DFT results

* Ba2SrCaTe4 (P2/m): r2SCAN+rVV10 elastic modulus c11 61.3 GPa, elastic modulus c12 18.6 GPa, elastic modulus c13 25.8 GPa, elastic modulus c22 61.2 GPa, elastic modulus c23 25.9 GPa, elastic modulus c33 55.7 GPa
* Sn3SbTe2 (I4mm): r2SCAN+rVV10 (remark: metallic, and in good metals electrons carry most of the heat) bulk/shear modulus ratio 1.97, speed of sound (longitudinal) 3.25 km/s, transverse sound velocity 1.79 km/s, Debye-averaged speed of sound 1.99 km/s, Debye temperature (ΘD) 189 K, minimum lattice thermal conductivity 0.39 W/m·K
* IrSbXeF12 (Cc): r2SCAN+rVV10 closest Ir–F contact distance 1.84 Å, closest Sb–F contact distance 1.87 Å, closest Xe–F contact distance 1.92 Å
* TaNb2Ir (Ama2): r²SCAN Ta 5d contribution to N(EF) in states per eV per Ta atom 0.36, Nb 4d contribution to N(EF) in states per eV per Nb atom 0.48, Ir 5d contribution to N(EF) in states per eV per Ir atom 0.27
* Ti4C2PS (P-6m2): r²SCAN D(EF) 0.40 per eV per atom
* CaCu(AsO4)(OH) (P2_12_12_1): r2SCAN+U electric field gradient Vzz at As 5.47 ×10²¹ V/m², asymmetry parameter η of the As EFG tensor 0.63, unsigned quadrupole coupling constant (QCC) of As 41.1 MHz, highest zero-field quadrupole resonance frequency of the As nuclei 21.9 MHz
* MgRh4Ge6 (I-42m): r²SCAN ρλ along the worst axis 98.4 ×10⁻¹⁶ Ω m²
* Ag2PdSn (F-43m): r²SCAN elastic modulus c11 116 GPa, elastic modulus c12 113 GPa, elastic modulus c44 53.1 GPa